First-principles data

- Ba₂Zn₂SbAsF₂ (P4mm, #99), calculated at 300 K: r2SCAN meta-GGA (remark: These force constants put the top of the spectrum at 286 cm⁻¹, where frozen waves give 309, so the fit is doubtful) median phonon mean free path for heat conduction 20 nm, median group velocity of heat-carrying phonons 1.9 km s⁻¹, median τ of heat-carrying phonons 9.4 ps